With PBE0-D3(BJ)//ωB97X-D3(BJ), we obtain for electron-impact ion-pair formation from gas-phase CH2NH2 giving NH2CH⁺ and H⁻ (parent molecule: aminomethyl radical) (remark: not checked against measurements) a thermochemical threshold at 0 K of 10.71 eV.
Calculations on the gas-phase EI fragmentation AlH2(NH3) + e⁻ → [AlH(NH3)]⁺ + H + 2e⁻ with r2SCAN-D4//ωB97X-D3(BJ) (remark: not checked against measurements) yield a thermochemical threshold at 0 K of 9.06 eV.
Calculations on the gas-phase ion-pair formation e⁻ + SiMe2Cl → SiMe2⁺ + Cl⁻ + e⁻ with PBE0-D3(BJ)//ωB97X-D3(BJ) (remark: not checked against measurements) yield a thermochemical threshold at 0 K of 8.02 eV.
Calculations on the gas-phase dissociative ionization e⁻ + SiH3(vinyl) → SiH3 + C2H3⁺ + 2 e⁻ with ωB97M-V//ωB97X-D3(BJ) (remark: not checked against measurements) yield a thermochemical threshold at 0 K of 12.58 eV.